Calculated properties

r2SCAN meta-GGA run on Ni5Cu6 in No. 12 finished: V/N = 11 Å³/atom
HSE06 hybrid DFT run on ZnNiGeO4 in No. 91 finished: V/N = 10 Å³/atom
r2SCAN meta-GGA run on orthorhombic ZnSnN2 in Pna21 finished: V/N = 13 Å³/atom
r2SCAN meta-GGA run on AgSn8W7O32 in No. 1 finished: V/N = 14 Å³/atom